Calculated properties

homogeneous gas reaction in which Ga(CH3)3 and TiCl4 swap ligands to yield Ga(CH3)2Cl and Ti(CH3)Cl3 by transition-state theory with Eckart tunneling on r2SCAN-D4//ωB97X-D3(BJ) (remark: not checked against measurements; a lower saddle may exist) -> log10 of the rate constant in cm³ molecule⁻¹ s⁻¹ (100 °C, high-pressure limit) -17.4, log10 of the rate constant in cm³ molecule⁻¹ s⁻¹ (200 °C, high-pressure limit) -16.9, log10 of the rate constant in cm³ molecule⁻¹ s⁻¹ (300 °C, high-pressure limit) -16.6, log10 of the rate constant in cm³ molecule⁻¹ s⁻¹ (400 °C, high-pressure limit) -16.3
hydrogenated amorphous carbon (a-C:H) with 36% H (modelled as C96H54), reaction C=C + H2O → C(OH)-CH of one molecule with one C=C bond, at one 1.34 Å bond picked as typical, with the attacked C bonded to 1 H and 2 C, and the double bond's other C to 1 H and 2 C at angles of 119° and 121° to the bond by r2SCAN on r2SCAN+rVV10 geometries (remark: not checked against measurements; the glass is a bond-switching model) -> energy of the molecule beside the bond before it reacts (relative to the free gas and the empty glass) 0.29 eV
organosilicate glass (SiCOH) with one methyl group to three Si (modelled as Si30C10O55H30), one H2O molecule by r2SCAN on r2SCAN+rVV10 geometries (remark: not checked against measurements; the glass is a bond-switching model; in some cells one of the path's saddles is unconfirmed, so the barrier may be too low, or a lower path may be missing) -> barrier to permeation (highest point of the easiest path through the glass, relative to the free gas, median over 5 cells) 0.15 eV, barrier to diffusion (highest point of the easiest path through the glass, relative to the lowest site, median over 5 cells) 0.50 eV
W at the Σ7 (321)[-111] symmetric tilt grain boundary in bcc Mo, substituting for Mo, 5.38 solute atoms per nm² by r2SCAN + Landauer transport (remark: this method missed its lab check on pure metals' clean boundaries; the solute hardly binds there; the solute's site lies off the boundary plane; may not be converged) -> specific resistance added to the clean boundary's 0.039 fΩ m², specific resistance 0.806 fΩ m², mean electron reflection probability 49.0 %, Landauer conductance per area 0.6078 ×10¹⁵ S/m²